Calculated properties

clean Si(111)-2×2 adatom surface, reaction SiH2Cl2(g) → SiH2Cl* + Cl* (dissociative adsorption; SiH2Cl goes to the Si rest atom and Cl to the Si adatom) at an adatom and the nearest rest atom (bare Si and bare Si), 1.54 nm² supercell / r2SCAN+rVV10 / Si-Si distance at the transition state (a bond that the reaction forms) 2.59 Å / Cl-Si distance at the transition state (a bond that the reaction forms) 3.45 Å / Si-Cl distance at the transition state (a bond that the reaction breaks) 2.16 Å / lower bound on the transition state's imaginary frequency 54 cm-1